Simulation summary

| Formula | System | Functional | Remark | Result |
|---|---|---|---|---|
| clean Ru(0001) | reaction Hf(NMe2)4 → C8H23HfN4* + H* (by C-H scission; Hf(NMe2)4 = tetrakis(dimethylamido)hafnium) at a full inhibitor layer of isopropanol (bound by iPrOH → C3H7O* + ½ H2; 3.8 per nm²), less one molecule per cell,, 1.57 nm² supercell | r2SCAN+rVV10 | the inhibitors move aside, over an unknown barrier | reacting C-H distance at the transition state 1.58 Å; reacting H-Ru distance at the transition state 1.67 Å; reacting C-Ru distance at the transition state 2.35 Å |
| clean W(110) | reaction HfCp(NMe2)3 → C11H22HfN3* + H* (by C-H scission; HfCp(NMe2)3 = (cyclopentadienyl)tris(dimethylamido)hafnium) at a full inhibitor layer of 2,2,6,6-tetramethyl-3,5-heptanedione (enol) (bound by Hthd → C11H19O2* + ½ H2; 1.3 per nm²), 1.48 nm² supercell | r2SCAN+rVV10 | - | reacting C-H distance at the transition state 1.83 Å; reacting H-W distance at the transition state 1.99 Å; reacting C-W distance at the transition state 3.16 Å |
| clean Cu(111) | reaction Hf(NEtMe)4 → C12H31HfN4* + H* (by C-H scission; Hf(NEtMe)4 = tetrakis(ethylmethylamido)hafnium) at a full inhibitor layer of pyridine (bound by pyridine → C5H4N* + ½ H2; 4.7 per nm²), 1.48 nm² supercell | r2SCAN+rVV10 | the inhibitors move aside, over an unknown barrier | reacting C-H distance at the transition state 1.87 Å; reacting H-Cu distance at the transition state 1.61 Å; reacting C-Cu distance at the transition state 2.26 Å |